{"compound": "gas-phase dissociative electron attachment e⁻ + Si(vinyl)4 → Si(vinyl)3 + C2H3⁻", "method": "PBE0-D3(BJ)//ωB97X-D3(BJ)", "remark": "not checked against measurements", "thermodynamic threshold energy at 0 K [eV]": 3.35}
{"compound": "niobium disilicide (NbSi₂)", "space_group": "P6₂22, No. 180", "system": "freestanding 0.44-nm-thick (0001)-oriented thin film, 2 atomic layers, 300 K, current along [11-20]", "method": "PBEsol on rescaled r2SCAN geometries", "remark": "not checked against measurements", "G_ball/W (ΔE_F = -0.2 eV) [G₀/nm]": 3.26, "G_ball/W (ΔE_F = -0.1 eV) [G₀/nm]": 3.38, "G_ball/W (ΔE_F = +0.1 eV) [G₀/nm]": 3.53, "G_ball/W (ΔE_F = +0.2 eV) [G₀/nm]": 3.21}
{"compound": "4H-carborundum", "system": "Rh in an interstitial position, in its lowest form at each charge", "method": "HSE06", "remark": "not checked against measurements", "lowest eigenvalue of the elastic dipole tensor in charge state -1, with the Fermi level at the VBM (positive for lattice expansion) [eV]": 22.7, "elastic dipole tensor, middle principal component, q = -1, E_F at VBM, positive if the defect expands the lattice [eV]": 22.7, "maximum eigenvalue of the elastic dipole tensor P_ij for q = -1 and E_F = E_VBM (positive = expansive) [eV]": 27.4}
{"compound": "Al-doped polar orthorhombic Hf₀.₅Zr₀.₅O₂ (Pca2₁) with Al on 6.25% of cation sites and charge-compensating vacancies on 1.56% of O sites", "system": "(111) film at -1% biaxial strain, one quasi-random Hf15Zr15Al2O63 cell, uniform polarization reversal with the polar and spacer layers swapping roles", "method": "PBEsol", "remark": "the same calculation in r2SCAN+rVV10 missed its lab check; real films switch at far lower fields", "forward-switching intrinsic E_c, from the steepest gradient of the energy–polarization path [MV/cm]": 7.1, "E_c,int from the path's maximum slope, backward direction [MV/cm]": 5.3}
{"compound": "In-Ga-Zn oxide (amorphous, 2:1:2 metal atomic ratio)", "system": "O atom (neighbours Ga at 1.81 Å (which has 4 O), In at 2.11 Å (5 O), In at 2.16 Å (5 O); 2.63 Å from the defect) at interstitial H (charge -1; as H on metal; nearest metals In at 1.8 Å, In at 2.0 Å, In at 3.0 Å, Ga at 3.0 Å and Zn at 3.2 Å)", "method": "HSE06 ΔSCF on r2SCAN geometries", "remark": "not checked against measurements; a learned potential made the glass; usually not the lowest form at this charge; without the cell's charged background, about 0.2 eV higher per unit of positive charge", "O 1s XPS binding energy shift vs. the mean over O atoms in the defect-free film [eV]": -0.10}
{"compound": "Al₃O₃N in non-crystalline form", "system": "reaction Al-O + H2O → Al-OH + H-O of one molecule with one Al-O bond, at one 1.74 Å bond picked for a low transition state, with the attacked Al bonded to 3 O and 1 N, and the leaving O to 3 Al at angles of 117° and 126° to the bond, with the molecule beside it, before it reacts", "method": "r2SCAN+rVV10", "remark": "a learned potential made the glass; other bonds change too", "distance of the departing oxygen atom from the attacked aluminum atom [Å]": 1.76, "internuclear distance r between the attacked aluminum and the oxygen of the attacking molecule [Å]": 2.88, "distance between the O of the molecule and the transferred H [Å]": 1.03, "distance between the leaving-group oxygen and the transferring hydrogen [Å]": 1.42}
{"compound": "gaseous NbCl5(py)", "system": "py: pyridine", "method": "PBE0-D3(BJ)", "dipole moment μ [D]": 6.40, "HOMO energy level [eV]": -8.30, "calculated E_gap (HOMO-LUMO) [eV]": 4.58, "ZPE [kJ/mol]": 258.4, "standard molar entropy S°_m(298 K) [J/(mol K)]": 504, "strongest IR band position (harmonic) [1/cm]": 383}
{"compound": "a-HfO₂ (6.7 OH/nm²)", "system": "reaction O-H* + Hf(MeCp)2Me2 → O-Hf(MeCp)2Me* + CH4 (Hf(MeCp)2Me2 = dimethylbis(methylcyclopentadienyl)hafnium) at a full inhibitor layer of (dimethylamino)trimethylsilane (bound by SiMe3(NMe2) + H* → SiC3H9* + C2H7N; 2.5 per nm²), less one molecule per cell,, 1.19 nm² cell, gas at 10 Pa", "method": "transition-state theory on HSE06-D3(BJ)//r2SCAN+rVV10", "remark": "not checked against measurements; one patch of a glass that a learned potential made; other bonds change too; with estimated vibrations", "log10 k_r (reverse reaction, k_r in s⁻¹) at 250 °C": -17.1, "Arrhenius activation energy for desorption of the gaseous product at 250 °C [eV]": 0.06, "log10(k_des/s⁻¹) of the gaseous product at 250 °C": 12.3}